| Formula | Space group | Case | Functional | Remark | Result |
|---|---|---|---|---|---|
| eta2-AlCu | C2/m | Sn substituting for Cu (site 3 of 3), 1 in 15 | HSE06 | - | density of states within about 0.4 eV of the Fermi energy 0.212 states/eV per atom |
| Cr₂PdTe₆ | - | sheet | r²SCAN+rVV10 | doubtful: the moment doesn't fit the electron count, so bands are partly filled on this k-mesh | highest spin moment of any atom 3.080 Bohr magnetons |